Formula & Symmetry & Case & Functional & Remark & Result \\
\hline
GaBSb$_{2}$ & P3m1 & - & revPBE & - & mean atomic volume 25 Å³/atom \\
In2Ga & P-62m & - & r²SCAN+rVV10 & - & density of states N(E) averaged over approximately E$_{F}$ ± 0.2 eV 0.469 states/eV per atom \\
InSbSeTe$_{2}$ & - & two-dimensional crystal, on the lattice of BiSbSeTe2 & DFT-PBE & - & calculated band-gap energy 0.6 eV \\
TiNiSi2 & P4/mmm & - & DFT-r2SCAN & doubtful: it includes the strain energy of another functional's geometry & ΔE$_{f}$ -0.5 eV atom⁻¹ \\